Simulation summary

Ti₆MoZn₅ in Cmmm by r²SCAN => formation enthalpy -0.2 eV atom⁻¹
LaPt₃S₄ in Pm3̄n by r²SCAN => N(E_F) including spin-orbit coupling 0.47 per eV per atom, cohesive energy E_c including the spin-orbit interaction 4.93 eV atom⁻¹
Sr₂HgNpS₅ in Cmc2₁ by r2SCAN+rVV10 => net spin moment 0.3 μ_B/atom
SrNi₂RuGa₄ in R3̄m by r²SCAN => mean Bader atomic volume of strontium 20.7 Å³, mean Bader atomic volume of nickel 15.2 Å³, mean Bader atomic volume of ruthenium 16.2 Å³, mean Bader atomic volume of gallium 17.3 Å³